Calculated properties

According to harmonic transition-state theory on r2SCAN+rVV10//rev-vdW-DF2, the reaction Hf(CH3NCH2)(N(CH3)2)3* → Hf(N(CH3)2)3* + CH3NCH2* on Si-terminated HfSi(210) (axes b < c < a) (remark: the same calculation in rev-vdW-DF2 missed its lab check on barriers) has a log10(kf/s⁻¹) at 200 °C of 4.7, a log10(kf/s⁻¹) at 300 °C of 6.3, a log10(kf/s⁻¹) at 400 °C of 7.4 and a log10 of the reverse rate coefficient in s⁻¹ per surface site at 300 °C, for unit coverages of the reacting species of 4.5.

At the PBE0-D3(BJ)//ωB97X-D3(BJ) level, the gas-phase dissociative electron attachment e⁻ + Pt(CO)3(SMe2) → Pt(CO)3⁻ + Me2S (remark: not checked against measurements) shows a reaction threshold energy from thermochemistry at 0 K of -0.88 eV.

According to optB88-vdW//rev-vdW-DF2, SiHCl3(ads) → SiCl3(ads) + H(ads) on Si-terminated CoSi2(111), acac-precovered at 3.4 nm⁻² (1.49 nm² cell, acac: acetylacetonate) (remark: the same calculation in rev-vdW-DF2 missed its lab check on clean surfaces' barriers; the layer has a lower arrangement that the search missed; counts from the reactant's rearranged layer; the barrier may be too low, as DFT didn't follow the whole path; a lower path may have been missed) has an apparent activation barrier, referenced to the gas-phase reactant of 1.65 eV.

According to DFT-r2SCAN, diffusion of interstitial Fe in tetragonal Mo2N (No. 141) (remark: not checked against measurements; the host's order may not be its lowest; the perfect host can distort, which makes this less sure; the ideal crystal is unstable in this method) has a migration energy for three-dimensional diffusion of 1.02 eV and a transition-state solution energy of Fe, highest saddle, vs. elemental bulk Fe of 4.82 eV.

According to HSE06-D3(BJ)//r2SCAN+rVV10, a neutral Mg atom on Ga's site in clean (110) face of GaAs (cell cross-section 1.35 nm² parallel to the surface) (remark: r2SCAN+rVV10 missed its lab check; its electronic state is in doubt) has a ΔE_seg from layer 6 to the surface layer, negative when the atom prefers the surface layer of -0.18 eV, a ΔE_seg from layer 6 to layer 2, negative when the atom prefers layer 2 of -0.17 eV, an E_seg(6→3), negative = favourable of -0.03 eV and a fourth-layer segregation energy, referenced to the sixth layer, negative if favourable of -0.02 eV.

According to r2SCAN on HSE06 geometries, a pair made of a Si dopant on an In site and the P vacancy (Si(In)–V(P)) in zinc-blende InP (charge +1, spin 1/2, about Cs symmetry, nucleus: In with 3 P at 2.59 to 2.67 Å and 1 In at 3.22 Å, 4.13 Å from the atom with the most spin, mean of 2 alike) has a ∫(ρ↑ − ρ↓) dV over the atom's Voronoi cell of 0.023 electrons.

According to HISS, an O vacancy near the interface of SiO2 on the polar faces of Al0.25Ga0.75N (1.4 Å on the a-SiO2 side of interface 1, Al0.25Ga0.75N(0001) metal face, at a site bonded to 1 Ga + 2 Si) (remark: one site in one model; a metastable level in HSE06; includes a wider rearrangement of the stack; the carrier is trapped on other atoms nearby; not converged with the cell's size; the same calculation in HSE06 missed its lab check) has an energy of the +2/+1 transition level relative to the valence-band edge of Al0.25Ga0.75N of 3.32 eV and an energy of the +1/0 transition level relative to the valence-band edge of Al0.25Ga0.75N of 3.32 eV.

At the r2SCAN+rVV10 level, the ligand transfer F* + B(NMe2)3 → NMe2* + BF(NMe2)2, which hands NMe2 to a top Li atom (originally bonded to 5 F) on LiF(100) slab (simulation cell with a 1.18 nm² cross-section parallel to the surface) (remark: the saddle may be that of another motion) shows a nitrogen-lithium distance in the transition-state geometry, for the bond that forms of 1.95 angstrom, a boron-fluorine distance in the transition-state geometry, for the bond that forms of 1.42 angstrom, a r(B-N) at the TS, bond broken of 2.91 angstrom, a r(F-Li) at the TS, bond broken of 2.33 angstrom and an ω_imag at the TS, lower bound on its absolute value of 120 cm^-1.

At the ωB97M-V/C-PCM//B3LYP-D4 level, Si(SiH3)2(OH)-H + H3O⁺ (aq), acid hydrolysis of the Si-H bond (Si cluster) (3 additional explicit water molecules, 1 M etchant, direct pathway without adduct formation) (remark: this method missed its lab check; probably too high, as the hydronium must stay beside the bond) shows a complexation free energy at 25 °C (reactant complex minus separated reactants) of 32.9 kJ mol⁻¹, a ΔG‡ vs. separated reactants (Si–O formation, Si–H cleavage, 2 H transfers, 25 °C) of 118.5 kJ mol⁻¹ and a Gibbs free energy of the product complex relative to the separated reactants at 25 °C of -36.0 kJ mol⁻¹.

At the optB88-vdW//rev-vdW-DF2 level, the reaction CH2C(O)CHC(O)O* + O* → CHC(O)CHC(O)O* + OH* on Rh(100) (remark: not checked against measurements) shows an energy change of the surface reaction, each species adsorbed on its own of 0.28 eV.

According to ωB97M-V//r2SCAN+rVV10, the reaction (O)2Zr(NMe2)2* + H2O → (O)2Zr(NMe2)(OH)* + HNMe2 (co-reactant's ligand exchange; following O-H* + Zr(NMe2)4 → O-Zr(NMe2)3* + HNMe2 and then O-H* + O-Zr(NMe2)3* → (O)2Zr(NMe2)2* + HNMe2; the grafted Zr is bonded to four O of the surface) on hydroxylated monoclinic ZrO2(-111), with 4.5 bridging OH per nm² (1.33 nm² cell) (remark: r2SCAN+rVV10 missed its lab check on barriers; a higher saddle may lie on the way; the path ends above the lowest product, and the step's own rise may be far lower; the saddle covers only a later part of the step) has an overall energy barrier including desorption (largest rise from any state to a later one) of 1.69 eV.

At the HSE06 ΔSCF on r2SCAN+rVV10 geometries level, a C atom (bonded to 3 H and C; C-C 1.53 Å; one of 3 alike) of intact adsorbed SiH3(NiPr2) on clean GaN(10-10) slab (surface coverage 1.01 nm⁻²) (remark: its lab check passed, but had no case like this; at best metastable, as a reacted form is lower) shows a C 1s binding energy (referenced to the vacuum level of the adsorbate-free surface, calibrated to one measured line) of 290.54 eV.

According to DFT-r2SCAN, an In atom (with a share of the trapped electrons; neighbours O at 2.06, 2.07, 2.23 and 2.27 Å; nearest metal In at 2.66 Å; 2.91 Å from the defect) at interstitial H (charge -1; as a hydroxyl; nearest metals Zn at 2.4 Å, Zn at 2.5 Å, In at 2.9 Å, Zn at 3.0 Å and In at 3.1 Å) in amorphous In-Zn mixed oxide with a molar In-to-Zn ratio of 1:2 (remark: such values missed their lab check, which had only other elements; a learned potential made the glass; it may ionize in a larger cell; metals trap two of the electrons, and in HSE06 such forms are almost never as stable as charge +1; includes a lasting rearrangement of the glass; the sign means little, as η is near 1) has a C_Q (e²qQ/h) of ¹¹⁵In of -322 MHz and a ηQ of 0.95.

According to rev-vdW-DF2, Al(CH3)2Cl* + CuI* -> Al(CH3)2ClI* + Cu* on Al/Cu-terminated θ CuAl2 (101) (remark: this method missed its lab check; only an estimate, as no saddle converged; further bonds break past the saddle) has an activation energy relative to the separately adsorbed reactants of 0.49 eV.

At the rev-vdW-DF2//r2SCAN+rVV10 level, the reaction La(NH2)* + Cl* + NH3(g) → La(NH2)2* + HCl(g) at a top La atom (originally bonded to 8 Cl) on LaCl3(10-10) slab (simulation cell with a 1.96 nm² cross-section parallel to the surface) (remark: not checked against measurements) shows a ΔE_uptake of the ligand of 1.27 eV.

According to ωB97M-V//ωB97X-D3(BJ), the gas-phase dissociative ionization e⁻ + Co(NMe2) → Co + NMe2⁺ (rearranged) + 2 e⁻ (remark: not checked against measurements; a ground state's spin is unsure; spin-contaminated) has a reaction threshold energy from thermochemistry at 0 K of 8.18 eV.

At the transition-state theory on PBEsol level, the Bi monomer at an A step (square microfacet) on Pd(111) (remark: the same calculation in r2SCAN+rVV10 missed its lab check on barriers) shows a rate constant k(25 °C) per path for descent of the step by hopping of 0.056 s⁻¹, a rate constant k(100 °C) per path for descent of the step by hopping of 28 s⁻¹, a rate constant k(250 °C) per path for descent of the step by hopping of 32000 s⁻¹ and a rate constant k(400 °C) per path for descent of the step by hopping of 1.6e+06 s⁻¹.

At the HISS level, a C dopant on an O site (C(O)) in B4 ZnO (spin-polarized, total moment 1 μB at charge state +3 and 0 μB at charge state +2, not the lowest-energy structure but a metastable one at charge state +3) (remark: one charge is never the lowest (negative U)) shows a generalized coordinate change ΔQ, charge states +3/+2 of 6.07 amu^½ Å and a maximum atomic displacement between charge states +3 and +2 of 0.35 angstrom.

According to rev-vdW-DF2, gaseous Ga2(C6H15OSi)4H2 (C6H15OSi has SMILES CC(C)(C)[Si](C)(C)[O-]) (from the crystal with space group Pbcn, 4 formula units per primitive cell, hypothetical packing copied from the Al analogue) has a molecular dipole moment of 1.63 D and a mean r(Ga–O) of 1.896 angstrom.

According to ωB97M-V//r2SCAN+rVV10, the ligand transfer F* + B(OCH3)3 → OCH3* + BF(OCH3)2, which hands OCH3 to a top Hf atom (originally bonded to 5 F and 3 O) on fluorinated m-HfO2(-111) with 18.3 F/nm² (simulation cell with a 1.31 nm² cross-section parallel to the surface) (remark: r2SCAN+rVV10 missed its lab check on barriers; a higher saddle may lie on the way; other bonds change too; the barrier may be largely the molecule's release from another site; the product has a lower form; the starting site has a lower form; the surface is metastable, as it has a lower form) has an overall barrier including desorption (largest rise from any state to a later one) of 1.15 eV.

At the TASK on r2SCAN geometries level, GaSb (F-43m) with Si replacing 1.56% of the Ga atoms (2.7×10²⁰ cm⁻³) (neutral dopants in a periodic supercell, lattice constants fixed at the undoped r2SCAN+rVV10 values, without SOC) (remark: not checked against measurements) shows a band velocity at EF normalised to the undoped value after correction for band folding by the dopant array of 0.97, a band-unfolding weight on the Fermi surface of 96 %, a projection of the band onto Si atoms at the Fermi surface of 4.3 % and a projection of the pristine host band onto the atom the dopant replaces, at the Fermi surface of 0.8 %.

At the r2SCAN+rVV10 level, a C atom (in a molecule with no bond to the surface; bonded to H, 2 C and Ru; C-C 1.44 to 1.52 Å, C-Ru 2.15 Å; one of 4 alike) of intact adsorbed (benzene)(1,3-cyclohexadiene)ruthenium on Al2O3 (amorphous, 7.2 surface OH per nm²) (surface coverage 0.90 nm⁻²) (remark: one small patch, and a learned potential made the glass; the surface is metastable, as it has a lower form) shows a bond distance R(C–H) of 1.09 angstrom and a height along the surface normal, measured from the adsorbate-free slab's topmost heavy atom of 0.3 angstrom.

According to RPBE + harmonic transition-state theory on rescaled r2SCAN geometries and vibrations, diffusion of interstitial N in trigonal Ta2C (No. 164) (fastest diffusion direction, in the (001) plane, p(NH3) = p(H2) = 1 bar, assuming a dilute solution and no compound formation) (remark: not checked against measurements; one saddle of the network is mostly a move of host atoms, with an assumed prefactor; beyond the dilute limit, so only a formal value) has a log10 P (permeability in atoms/m/s, T = 100 °C) of -6.1, a log10 P (permeability in atoms/m/s, T = 400 °C) of 7.1 and a log10 P (permeability in atoms/m/s, T = 800 °C) of 13.4.

According to r2SCAN+rVV10, the band of the rock of CH3 bonded to Si (the highest in wavenumber of 3 such; 3 modes per cell) at the reacting site before the step O-SiMe3* + AlMe3 → O-AlMe2* + SiMe4 (earlier: SiMe3(NMe2) binds at O-H and loses NMe2 as HNMe2) on (101) surface of α-cristobalite SiO2 with 4.9 Q³ silanols/nm² (cell covering 1.6 square nanometres) (remark: such values missed their lab check in r2SCAN+rVV10) has an intensity-weighted harmonic frequency ΣI_iω_i/ΣI_i of 856 cm^-1 and a ν̃_harm with H replaced by ²H of 753 cm^-1.

According to r2SCAN+rVV10//rev-vdW-DF2, the reaction CCC* → C2* + C* on Ni(111) (remark: not checked against measurements) has an energy change of the surface reaction, each species adsorbed on its own of 0.24 eV.

At the r2SCAN ΔSCF on r2SCAN+rVV10 geometries level, an N atom (bonded to 2 H and N) of intact adsorbed N2H4 on clean GaAs(110) slab (surface coverage 0.74 nm⁻²) (remark: its lab check passed, but had no case like this) shows a N 1s binding energy (referenced to the vacuum level of the adsorbate-free surface, calibrated to one measured line) of 405.44 eV.

According to harmonic transition-state theory on r2SCAN+rVV10//rev-vdW-DF2, the formation of Al(CH3CH(CH2)CH3)* and F* from Al(CH3CH(CH2)CH3)F* on the Al-terminated (100) facet of NiAl (remark: the same calculation in rev-vdW-DF2 missed its lab check on barriers) has a log10(kf/s⁻¹) at 200 °C of 7.3, a log10(kf/s⁻¹) at 300 °C of 8.3, a log10(kf/s⁻¹) at 400 °C of 8.9 and a log10 of the reverse rate coefficient in s⁻¹ per surface site at 300 °C, for unit coverages of the reacting species of 4.9.

According to CCSD(T)//ωB97X-D3(BJ), the gas-phase dissociative electron attachment e⁻ + YCl3(NCMe) → YCl3⁻ + MeCN (NCMe: acetonitrile) (remark: not checked against measurements) has a reaction threshold energy from thermochemistry at 0 K of -0.18 eV.

At the B3LYP-D4/C-PCM level, the third transition state in the aqueous cleavage of the Si-Ge bond of Si(OH)2-Ge on an edge of a ten-atom cage cut from silicon and capped with H, as on a (100) face, with Si elsewhere (a cluster model of SiGe) by water (3 further explicit waters, in pure water, associative path; at this point: 2 H transfers) shows a Si-Ge bond distance (bond to the leaving group) of 4.267 angstrom and an unsigned wavenumber of the imaginary mode of 484 cm^-1.

At the DFT-r2SCAN level, O trapped at a vacancy of C in Mo2C (Pbcn) (remark: not checked against measurements; the lowest interstitial has a host atom off its site, which may take a high barrier to reach; in the undisturbed crystal it would dissolve less, bind to vacancies more strongly and perhaps move faster) shows a log10 of the vacancy-to-host-atom ratio at which half of the oxygen is trapped at 100 °C of -18.8, a log10 of the vacancy-to-host-atom ratio at which half of the oxygen is trapped at 400 °C of -10.6 and a log10 of the vacancy-to-host-atom ratio at which half of the oxygen is trapped at 800 °C of -6.8.

At the transition-state theory with Eckart tunneling on PBE0-D3(BJ)//ωB97X-D3(BJ) level, the gas-phase protolysis Ti(CH3)2Cp2 + HCOOH → Ti(HCOO)(CH3)Cp2 + CH4 (remark: the same calculation in ωB97M-V missed its lab check on rates) shows a log₁₀ of the rate coefficient in cm³ molecule⁻¹ s⁻¹ at 100 °C in the high-pressure limit of -18.6, a log₁₀ of the rate coefficient in cm³ molecule⁻¹ s⁻¹ at 200 °C in the high-pressure limit of -17.9, a log₁₀ of the rate coefficient in cm³ molecule⁻¹ s⁻¹ at 300 °C in the high-pressure limit of -17.4 and a log₁₀ of the rate coefficient in cm³ molecule⁻¹ s⁻¹ at 400 °C in the high-pressure limit of -17.1.

At the r2SCAN+rVV10//rev-vdW-DF2 level, SiH2I2 adsorbed on Ru/Si-terminated CsCl-type RuSi(110) precovered with 3.1 PF3 per nm² (0.97 nm² of surface per periodic cell) (remark: the same calculation in rev-vdW-DF2 missed its lab check on clean surfaces; it may split as it lands) shows an adsorption energy E_ads (negative = bound) of -0.99 eV and an adsorption energy difference from the bare surface (positive if weaker) of 1.09 eV.